r²SCAN ΔSCF on r²SCAN+rVV10 geometries run on clean α-Al2O3(0001), C atom (bonded to 3 H and Ga; C-Ga 1.99 Å) of intact adsorbed GaMe3, coverage 0.73 per nm² (remark: not checked against measurements; at best metastable, as a reacted form is lower) finished: C 1s core-level shift relative to C bonded to 3 H and Ga in gas-phase GaMe3 = 0.04 eV, initial-state part of the C 1s shift (relative to C bonded to 3 H and Ga in gaseous GaMe3) = 1.13 eV, final-state (screening) part of the C 1s shift (relative to C bonded to 3 H and Ga in gaseous GaMe3) = -1.09 eV
HSE06 ΔSCF on r²SCAN+rVV10 geometries run on dried a-SiO2 with strained, exposed Si atoms and 1.4 free OH groups per nm², C atom (in C4H8O; bonded to 3 H and C) of reacted butanal (inserted into a surface Si-O bond), coverage 0.69 per nm² (remark: not checked against measurements; one small patch, and a learned potential made the glass; the surface is metastable, as it has a lower form; other products may be lower) finished: core-level C 1s binding-energy shift (relative to C bonded to 3 H and C in gaseous butanal) = -0.52 eV
r²SCAN ΔSCF on r²SCAN+rVV10 geometries run on p(2×2)-O/Ir(111) (0.25 ML, fcc hollow), C atom (bonded to 3 H and N; one of 2 alike) of intact adsorbed HNMe2, coverage 0.98 per nm² (remark: not checked against measurements) finished: core-level C 1s binding-energy shift (relative to C bonded to 3 H and N in gaseous HNMe2, after adding the adsorbate-free surface's work function) = -0.48 eV, initial-state part of the C 1s shift (relative to C bonded to 3 H and N in gaseous HNMe2, after adding the adsorbate-free surface's work function) = 1.77 eV, final-state (screening) part of the C 1s shift (relative to C bonded to 3 H and N in gaseous HNMe2, after adding the adsorbate-free surface's work function) = -2.25 eV
r²SCAN ΔSCF on r²SCAN+rVV10 geometries run on pristine W(110), C atom (bonded to H, 2 C and Ru; one of 3 alike) of intact adsorbed (2,4-dimethylpentadienyl)(ethylcyclopentadienyl)ruthenium, coverage 0.88 per nm² (remark: not checked against measurements; partly dissociated, with a bond stretched by over 18%) finished: core-level C 1s binding-energy shift (relative to C bonded to H, 2 C and Ru in gaseous Ru(EtCp)(dmpd), 1.43, 1.43 and 2.22 Å from its heavy neighbours, after adding the adsorbate-free surface's work function) = -0.19 eV, initial-state part of the C 1s shift (relative to C bonded to H, 2 C and Ru in gaseous Ru(EtCp)(dmpd), 1.43, 1.43 and 2.22 Å from its heavy neighbours, after adding the adsorbate-free surface's work function) = 1.75 eV, final-state (screening) part of the C 1s shift (relative to C bonded to H, 2 C and Ru in gaseous Ru(EtCp)(dmpd), 1.43, 1.43 and 2.22 Å from its heavy neighbours, after adding the adsorbate-free surface's work function) = -1.94 eV
r²SCAN ΔSCF on r²SCAN+rVV10 geometries run on adsorbate-free CoSi2(111) cut to expose an intact Si-Co-Si sandwich layer, C atom (in C2H5Zn; bonded to 3 H and C) of reacted ZnEt2 (split into C2H5Zn (on Co and Si) and C2H5 (on Si)), coverage 0.91 per nm² (remark: not checked against measurements; other products may be lower) finished: C 1s CLS (reference: C bonded to 3 H and C in gas-phase Et2Zn, work function φ of the adsorbate-free surface added) = -1.39 eV, initial-state part of the C 1s shift (relative to C bonded to 3 H and C in gaseous ZnEt2, after adding the adsorbate-free surface's work function) = 0.45 eV, final-state (screening) part of the C 1s shift (relative to C bonded to 3 H and C in gaseous ZnEt2, after adding the adsorbate-free surface's work function) = -1.84 eV
RPBE ΔSCF on r²SCAN+rVV10 geometries run on clean TiN(100), C atom (bonded to H and 2 C, and to Ti of the surface; one of 2 alike) of intact adsorbed benzaldehyde, coverage 0.86 per nm² (remark: not checked against measurements) finished: core-level C 1s binding-energy shift (relative to C bonded to H and 2 C in gaseous benzaldehyde, 1.39 and 1.39 Å from its heavy neighbours, after adding the adsorbate-free surface's work function) = -3.92 eV
HSE06 ΔSCF on r²SCAN+rVV10 geometries run on hydroxylated monoclinic HfO2(-111), with 2.3 terminal OH and 2.3 bridging OH per nm², C atom (bonded to 3 H and N; one of 10 alike) of intact adsorbed Ta(NMe2)5, coverage 0.76 per nm² (remark: not checked against measurements; at best metastable, as a reacted form is lower) finished: core-level C 1s binding-energy shift (relative to C bonded to 3 H and N in gaseous Ta(NMe2)5) = -0.66 eV
PBEsol ΔSCF on r²SCAN+rVV10 geometries run on 0.25 ML O(hcp)/Ru(0001)-(2×2), C atom (bonded to 3 H and C) of intact adsorbed EtSH, coverage 0.99 per nm² (remark: not checked against measurements) finished: core-level C 1s binding-energy shift (relative to C bonded to 3 H and C in gaseous EtSH, after adding the adsorbate-free surface's work function) = -0.95 eV
PBEsol ΔSCF on r²SCAN+rVV10 geometries run on bare Si(100), with buckled dimers (p(2×2)), C atom (in C2H5; bonded to 3 H and C) of reacted AlEt3 (split into C4H10Al (on Si) and C2H5 (on Si)), coverage 0.85 per nm² (remark: not checked against measurements; other products may be lower) finished: ΔEB(C 1s) relative to C bound to 3 H and C in the free Al(C2H5)3 molecule = -0.86 eV
RPBE ΔSCF on r²SCAN+rVV10 geometries run on pristine Cu(111), C atom (bonded to 3 H and S) of intact adsorbed MeSO3H, coverage 1.14 per nm² (remark: not checked against measurements) finished: core-level C 1s binding-energy shift (relative to C bonded to 3 H and S in gaseous MeSO3H, after adding the adsorbate-free surface's work function) = -1.73 eV
RPBE ΔSCF on r²SCAN+rVV10 geometries run on clean NiAl(110), C atom (in C4F4; bonded to F and C, and to Ni and Al of the surface) of reacted hexafluorobutadiene (split into 2 × F (on Al) and C4F4 (on Al and Ni)), coverage 1.08 per nm² (remark: not checked against measurements; other products may be lower) finished: ΔBE(C 1s) vs. C bonded to 2 F and C in C4F6(g) after adding Φ of the adsorbate-free surface = -5.62 eV
RPBE ΔSCF on r²SCAN+rVV10 geometries run on clean RuAl(110), C atom (in C2H5O; bonded to 2 H, O and C) of reacted Si(OEt)4 (split into C6H15O3Si (on Al and Ru) and C2H5O (on Al and Ru)), coverage 1.00 per nm² (remark: not checked against measurements; other products may be lower) finished: core-level C 1s binding-energy shift (relative to C bonded to 2 H, O and C in gaseous Si(OEt)4, after adding the adsorbate-free surface's work function) = -1.40 eV